Calculated properties

WC predicts that tetragonal BeZnTe2 in P-4m2 (remark: doubtful: it includes the strain energy of another functional's geometry) has an enthalpy of mixing ΔH_mix from the F-43m end members ZnTe and BeTe of 18.63 meV/atom.
HSE06 gives cubic Be3ZnTe4 in P-43m (remark: doubtful: it includes the strain energy of another functional's geometry) an enthalpy of mixing ΔH_mix from the F-43m end members ZnTe and BeTe of 22.19 meV/atom.